Computed values

According to HSE06, an interstitial chlorine atom at the interface of InAs grown on (001)-oriented GaSb (1.33×10¹⁴ atoms/cm²) has a change in band lineup (InAs minus GaSb) of 0.17 eV.